DFT-r2SCAN gives tetragonal YOBr in P4/nmm a shear modulus μ of 23 GPa and a tensile modulus of 55 GPa. DFT-r2SCAN predicts that hexagonal Zr3Ti3B2S4 in P-6m2 has a shear modulus μ of 111 GPa and a tensile modulus of 267 GPa. r2SCAN+rVV10 gives orthorhombic NaMn2AlO6 in Cmcm a shear modulus μ of 48 GPa and a tensile modulus of 120 GPa. r2SCAN+rVV10 gives monoclinic PbCu2O2 in C2/c a shear modulus μ of 20 GPa and a tensile modulus of 55 GPa. r2SCAN+rVV10 predicts that Cs2AgNbS4 in Fddd has a shear modulus μ of 8 GPa and a tensile modulus of 20 GPa. DFT-r2SCAN predicts that hexagonal ScCuSi in P63/mmc has a shear modulus μ of 71 GPa and a tensile modulus of 175 GPa. DFT-r2SCAN predicts that monoclinic Ti4VO5 in C2/m has a shear modulus μ of 115 GPa and a tensile modulus of 288 GPa. r2SCAN+rVV10 gives emplectite (BiCuS2) a shear modulus μ of 27 GPa and a tensile modulus of 70 GPa. DFT-PBE predicts that cubic DyH2 in Fm-3m has a shear modulus μ of 53 GPa and a tensile modulus of 131 GPa. r2SCAN+rVV10 gives monoclinic Be2I3Br in C2 a shear modulus μ of 12 GPa and a tensile modulus of 29 GPa. DFT-r2SCAN gives orthorhombic RbGdHgS3 in Cmcm a shear modulus μ of 16 GPa and a tensile modulus of 40 GPa. DFT-r2SCAN gives tetragonal SiO2 in I-4m2 a shear modulus μ of 29 GPa and a tensile modulus of 62 GPa. Measurements on SiO2 (amorphous) find a shear modulus of 32 GPa (293 K). Measurements on SiO2 (amorphous, vitreous) find a Young's modulus of 73 GPa (298 K). DFT-r2SCAN predicts that hexagonal CePtSb in P63mc has a shear modulus μ of 37 GPa and a tensile modulus of 98 GPa. DFT-r2SCAN predicts that hexagonal TmRhBi in P-62m has a shear modulus μ of 44.6 GPa and a tensile modulus of 118 GPa. DFT-r2SCAN predicts that NbBeB in P63/mmc has a shear modulus μ of 220.5 GPa and a tensile modulus of 504 GPa. r2SCAN+rVV10 gives PaUO4Cl2 in P-1 a shear modulus μ of 34 GPa and a tensile modulus of 84 GPa. DFT-r2SCAN predicts that monoclinic VIr3Ge4 in Pm has a shear modulus μ of 71 GPa and a tensile modulus of 186 GPa. DFT-r2SCAN gives cubic AcIr2 in Fd-3m a shear modulus μ of 61 GPa and a tensile modulus of 163 GPa. r2SCAN+rVV10 predicts that monoclinic Rb2K2Al3F13 in P2/m has a shear modulus μ of 27.9 GPa and a tensile modulus of 71.9 GPa. DFT-r2SCAN predicts that monoclinic Li2Al4O7 in C2/m has a shear modulus μ of 132.5 GPa and a tensile modulus of 316 GPa. DFT-PBE gives trigonal TiVCSe in P-3m1 a shear modulus μ of 104 GPa and a tensile modulus of 258 GPa. r2SCAN+rVV10 gives tetragonal Th2Te in P4/nmm a shear modulus μ of 18.2 GPa and a tensile modulus of 50.8 GPa. r2SCAN+rVV10 gives T2-MgAl2C2 a shear modulus μ of 103 GPa and a tensile modulus of 249 GPa. r2SCAN+rVV10 gives orthorhombic CsSb in P212121 a shear modulus μ of 5 GPa and a tensile modulus of 14 GPa. r2SCAN+rVV10 gives tetragonal LiTl2TaTe4 in I-42m a shear modulus μ of 11.7 GPa and a tensile modulus of 30 GPa. DFT-r2SCAN predicts that orthorhombic Sc3TiCu2Si3 in Amm2 has a shear modulus μ of 74 GPa and a tensile modulus of 182 GPa. DFT-r2SCAN gives orthorhombic MgRhSi in Pnma a shear modulus μ of 57 GPa and a tensile modulus of 151 GPa. DFT-r2SCAN predicts that LaZrSb in I4/mmm has a shear modulus μ of 36 GPa and a tensile modulus of 94 GPa. r2SCAN+rVV10 predicts that tetragonal Tl2HgSe4 in I-4 has a shear modulus μ of 14 GPa and a tensile modulus of 36 GPa. r2SCAN+rVV10 predicts that CsCoO2 in Cmcm has a shear modulus μ of 14 GPa and a tensile modulus of 38 GPa. DFT-r2SCAN gives cubic AlF3 in Im-3 a shear modulus μ of 70.5 GPa and a tensile modulus of 147 GPa. DFT-r2SCAN predicts that D022 TiAl3 has a shear modulus μ of 97 GPa and a tensile modulus of 228 GPa. Experiment gives it a shear modulus of 93 GPa (tI8, polycrystal, average of single-crystal constants) and a Young's modulus of 215 GPa.